DFT results

Formula, Space group, Theory, Modulus of elasticity in shear [GPa], Young's modulus [GPa]
GaInO3, No. 33, r2SCAN, 52, 139